Calculated properties

When Rb3YF6 (I4/m) is calculated with r²SCAN, the mass density is 3.67 g cm⁻³, the formation energy ΔEcp relative to the most competing phases is 24 meV atom⁻¹ and the cohesive energy of the solid is 4.71 eV/atom.